DFT results

A Nb dopant on a Zn site (Nb_Zn) in ZnInGaO₄ (indium gallium zinc oxide) (R3m, No. 160) (ordered host, 1×10²⁰ defects per cm³ in charge state +3, excluding free-carrier scattering) was studied in PBEsol (partly with r2SCAN force constants) + T-matrix and Boltzmann transport (remark: the same calculation in r2SCAN missed its lab check on dopants that give free carriers; the real, disordered material conducts heat much less well), where its mode-averaged phonon scattering rate at 1 THz due solely to defect-induced mass disorder equals 0.020 ns⁻¹ and its mode-averaged phonon scattering rate at 1.5 THz due solely to defect-induced mass disorder equals 0.13 ns⁻¹.
A Si atom (bonded to 1 H at 1.62 Å, 2 Si at 2.33 to 2.34 Å and 2 Ge at 2.37 to 2.58 Å; bonded to the added H; 8.9 Å into the Si0.5Ge0.5 from the interface) at interstitial H (charge -1; 7.9 Å into the Si0.5Ge0.5 from the interface) in a stack of Si₀.₅Ge₀.₅(001)/SiO₂ heterostructure with the Si₀.₅Ge₀.₅ epitaxially strained to Si was studied in HSE06 ΔSCF (remark: atoms' shifts narrowly missed their lab check; one small model of the interface; the alloy is an ordered stand-in; the frozen core made Si's shifts 12% too large in test molecules), where its EB(Si 2p, with defect) − EB(Si 2p, same atom without defect) equals -0.46 eV.
A freestanding 1.43-nm-thick (112̄0)-oriented thin film of Cu₂Al₃ (P3̄m1, No. 164) (7-layer slab at 300 K, current in the [0001] direction) was studied in r2SCAN (remark: not checked against measurements), where its ballistic conductance per unit width G/W equals 8.70 G₀/nm, its Sharvin conductance per unit cross section GSh/A equals 0.470 ×10¹⁵ S/m², its conductance per unit cross section relative to bulk in the ballistic limit equals 0.884 and its σ/σ_bulk in the constant relaxation time approximation with τ = τ_bulk equals 0.716.
Within HSE06 on r2SCAN geometries, an O atom (bonded to 2 In and 1 Ga; 3.19 Å from the defect) at interstitial H (charge -1; as H on metal; nearest metals Ga at 1.6 Å, In at 2.0 Å, Ga at 2.7 Å, In at 2.7 Å and Ga at 3.3 Å) in amorphous In-Ga oxide (In:Ga = 1:1) (remark: such values missed their lab check; a learned potential made the glass; usually not the lowest form at this charge) is found to have a C_Q (e²qQ/h) of ¹⁷O of 5.43 MHz.
Within HSE06 (relaxed in HSE06), interstitial H in amorphous In2O3 (in cells of 150 atoms) (150-atom sample no. 4) (remark: a learned potential made the glass; the activation energy is too high, to judge by measurements on In-Ga-Zn oxides) is found to have an Em (long-range, from the deepest site), q = +1 of 1.34 eV.
Within harmonic transition-state theory on rev-vdW-DF2, the elementary step AlH(CH₃)₂* → AlH(CH₃)* + CH₃* over the Al termination of Al₃Ti(110) in the presence of preadsorbed chlorine (10.0 atoms/nm²) (surface cell area 1.4 nm²) (remark: this method missed its lab check on clean surfaces' barriers; the layer has a lower arrangement that the search missed; the surface itself rearranges; may include a further rebuilding of the surface; any barrier to entering the layer is left out; only an estimate, as no saddle converged) is found to have a base-10 logarithm of the reaction probability per incident gas molecule at 300 °C, if not blocked by the layer of -5.4.
Within r2SCAN ΔSCF, Sn on Hf's site next to Zr on Hf's site in monoclinic HfO2 (P21/c) (charge -2, atom: O with 1 Zr at 1.98 Å, 1 Hf at 2.08 Å and 1 Sn at 2.17 Å, 2.0 Å from the defect) (remark: such values missed their lab check) is found to have an O 1s BE shift referenced to the same crystallographic site in the pristine host of -0.84 eV, an O 1s core-level binding energy shift relative to the average over O sites in the perfect crystal of -1.08 eV, an initial-state contribution to the O 1s core-level shift relative to the same site in the perfect crystal of -0.60 eV and a core-hole screening component of the oxygen 1s XPS chemical shift vs. the same crystallographic site in the defect-free crystal of -0.24 eV.
Within DD-PBE0 on HSE06 geometries, the Al-Al pair (Al_B–Al_B) in h-boron nitride (P6₃/mmc, No. 194) (at the measured lattice, charge +1, spin 1/2, about C2 symmetry, nucleus: B with 3 N at 1.43 to 1.47 Å, 3.89 Å from the atom with the most spin, mean of 2 alike) is found to have an isotropic ¹¹B hyperfine coupling constant of 2.14 MHz, an axial part b of the boron-11 hyperfine tensor (where A∥ = a + 2b) of 1.40 MHz, a ¹¹B quadrupolar coupling constant CQ of 3.72 MHz and a Voronoi spin population of the atom of 0.005 electrons.